Q: What does PBEsol give for AgCu7PbN3 (Cm) (closely spaced dopants) (remark: doubtful: the cells may differ in a second way, such as a distortion that only some of them made, so their differences needn't come from the stated change)?
A: The closest separation of the Pb atom pair is 4.496 angstrom.

Q: What does r2SCAN give for Sr3In6PbAs5 (P3) (distant dopant pair)?
A: The closest separation of the Pb atom pair is 6.609 angstrom.